## O added to a regular Ge-Ge bond near the nitridated GeO$_{2}$/Ge(001) interface, 1.1 Å into the Ge from interface 2
DFT-r2SCAN results
remark: one site in one model; the defect moves or rebonds away from this site; not checked against measurements
passivation reaction energy (negative if exothermic) exchanging atoms with O2 molecules (Fermi level at mid-gap of Ge): -2.27 eV
passivation reaction energy (negative if exothermic) from H2O, releasing H2 (Fermi level at mid-gap of Ge): 0.21 eV